Simulation summary

formula, functional, E_rel (start = 0) [eV]
"Si: the Si(001) surface with 1 As, 1 P, 1 Si and 2 H added, structure ab8caf", PBEsol, -0.70